{"formula": "Co", "sg": "P6₃/mmc", "case": "nitrogen at an interstitial site (Nᵢ), FM, most stable site, N with 6 Co neighbors, N chemical potential from NH₃/H₂", "xc": "RPBE", "remark": "this method missed its lab check on heats of solution", "solution energy (without zero-point energy) [eV]": 1.70, "solution energy (with zero-point energy) [eV]": 1.30}
{"formula": "Nb₂N", "sg": "P-31m", "case": "copper at an interstitial site (Cuᵢ)", "xc": "PBEsol on r2SCAN geometries", "remark": "not checked against measurements", "solution energy (against bulk Cu) [eV]": 4.10}
{"formula": "normal-density amorphous SiO₂ generated by bond switching", "case": "one CO molecule, energetically preferred site in one glass model, centered 2.78 Å from the nearest atom of the unperturbed network, closest approach C–O at 2.89 Å", "xc": "r2SCAN+rVV10", "remark": "not checked against measurements; the glass is a bond-switching model", "solution energy (from the free gas, negative if bound) [eV]": -0.33, "zero-point correction to the solution energy [eV]": 0.04}
{"formula": "Zn dissolved interstitially in amorphous silicon nitride SiN:H with 20% H", "case": "defect charge +2, EF at mid-gap, mean over cells (lowest-energy site in each)", "xc": "DD-PBE0 on r2SCAN geometries", "remark": "not checked against measurements; the glass is a bond-switching model; the guest binds to a flaw of the glass in some cells", "solution energy (against a free Zn atom) [eV]": 0.59}
{"formula": "WN", "sg": "Pm-3m", "case": "interstitial Cu", "xc": "PBEsol on r2SCAN geometries", "remark": "not checked against measurements", "solution energy (against bulk Cu) [eV]": 2.38}
{"formula": "CuAl2", "sg": "I4/mcm", "case": "interstitial O, most stable site, O next to 4 Al, O taken from O2 gas", "xc": "r²SCAN", "remark": "not checked against measurements", "solution energy (without zero-point energy) [eV]": -4.03, "solution energy (with zero-point energy) [eV]": -4.00}
{"formula": "copper interstitial in amorphous InGaZnO₄", "case": "defect charge +1, EF at mid-gap, mean over cells (lowest-energy site in each)", "xc": "r2SCAN+rVV10 on r2SCAN geometries", "remark": "not checked against measurements; a learned potential made the glass", "solution energy (against bulk Cu) [eV]": -0.66, "solution energy (against a free Cu atom) [eV]": -4.79}
{"formula": "Cu", "sg": "Fm-3m", "case": "H–vacancy complex, hydrogen uptake from gaseous H₂ at a site bordered by 5 Cu, counting the cost of creating the vacancy", "xc": "r²SCAN", "remark": "not checked against measurements", "solution energy (without zero-point energy) [eV]": 1.31, "solution energy (with zero-point energy) [eV]": 1.32}
{"formula": "Al₃Sc", "sg": "Pm-3m", "case": "ruthenium dopant on a scandium site (RuSc), rich limits from the elemental reference phases or the onset of spontaneous vacancy formation, neglecting secondary compound phases", "xc": "PBEsol on r2SCAN geometries", "remark": "not checked against measurements", "solution energy (Al-rich, Ru from bulk Ru) [eV]": -0.21, "solution energy (Sc-rich, Ru from bulk Ru) [eV]": 1.68}
{"formula": "rhodium interstitial in amorphous HfO₂", "case": "defect charge -1, EF at mid-gap, mean over cells (lowest-energy site in each)", "xc": "HSE06 on r2SCAN geometries", "remark": "not checked against measurements; a learned potential made the glass; the glass settled further in some cells", "solution energy (against a free Rh atom) [eV]": -1.30}
{"formula": "NiSi", "sg": "Pnma", "case": "titanium dopant on a nickel site (TiNi), rich limits from the elemental reference phases or the onset of spontaneous vacancy formation, neglecting secondary compound phases", "xc": "optB86b-vdW on r2SCAN geometries", "remark": "not checked against measurements", "solution energy (Ni-rich, Ti from bulk Ti) [eV]": 1.24, "solution energy (Si-rich, Ti from bulk Ti) [eV]": 0.25}
{"formula": "ZrN", "sg": "Fm-3m", "case": "fluorine at an interstitial site (Fᵢ), lowest-energy site, F coordinated by 4 Zr and 4 N, F from HF with H₂ as by-product", "xc": "r²SCAN", "remark": "not checked against measurements", "solution energy (without zero-point energy) [eV]": 2.57, "solution energy (with zero-point energy) [eV]": 2.56}
{"formula": "WC", "sg": "P-6m2", "case": "bound O–vacancy pair, with the vacancy on the C site,, O coordination: 6 W + 8 C, vacancy E_f included, O ref.: H₂O with H₂ evolved, C ref.: pure element", "xc": "r2SCAN+rVV10 on rescaled r2SCAN geometries", "remark": "not checked against measurements", "solution energy (without zero-point energy) [eV]": 0.26, "solution energy (with zero-point energy from r2SCAN) [eV]": 0.04}
{"formula": "TaSi₂", "sg": "P6₂22", "case": "ruthenium dopant on a silicon site (RuSi)", "xc": "r²SCAN", "remark": "not checked against measurements", "solution energy (against bulk Ru and bulk Si) [eV]": 1.50}
{"formula": "extra Mg atom in porous OSG (SiCOH) with CH3:Si = 2:3", "case": "in the 0 charge state, mean over the most stable site of each cell", "xc": "HSE06 on r2SCAN geometries", "remark": "not checked against measurements; the glass is a bond-switching model", "solution energy (against a free Mg atom) [eV]": -0.41}
{"formula": "iridium interstitial in amorphous W₂N", "case": "relaxed from the largest voids, site-averaged", "xc": "RPBE on r2SCAN geometries", "remark": "not checked against measurements; a learned potential made the glass; the glass settled further at some sites", "solution energy (against bulk Ir) [eV]": 0.32}
{"formula": "amorphous Si:H at 10 at.% H concentration (cell composition H₁₂Si₁₀₈)", "case": "one Ar atom, energetically preferred site in one glass model, centered 2.31 Å from the nearest atom of the unperturbed network, closest approach Ar–H at 2.47 Å", "xc": "PBE0-D3(BJ) on r2SCAN+rVV10 geometries", "remark": "not checked against measurements; a learned potential made the glass", "solution energy (from the free gas, negative if bound) [eV]": 0.05}
{"formula": "Ta₂N", "sg": "P-31m", "case": "cobalt dopant on a nitrogen site (CoN), lowest-energy inequivalent site, rich limits bounded by the elemental phases or spontaneous vacancy formation, competing compounds not considered", "xc": "RPBE on r2SCAN geometries", "remark": "not checked against measurements", "solution energy (Ta-rich, Co from bulk Co) [eV]": 2.58, "solution energy (N-rich, Co from bulk Co) [eV]": 4.93}